Simulation summary

| formula | case | functional | remark | areal density of contacts from the film's O to the electrode's Hf [per nm²] | shortest length of contacts from the film's O to the electrode's Hf [Å] | mean length of contacts from the film's O to the electrode's Hf [Å] |
|---|---|---|---|---|---|---|
| WZ ZnO(0001) between (0001)-oriented hafnium plates with no voltage across them | 8 cation planes thick, hcp Hf strained to fit the film, single domain, at the interface that the polarization points toward | r2SCAN+rVV10 | not checked against measurements; an interface reacted; the film reconstructed here | 33.3 | 2.16 | 2.17 |
| (0001)-oriented wurtzite ZnO between short-circuited hafnium-terminated HfN(111) electrodes | 8 cation planes thick, rock-salt HfN strained to fit the film, single domain, at the interface that the polarization points away from | r2SCAN+rVV10 | not checked against measurements; an interface reacted | 33.3 | 2.08 | 2.09 |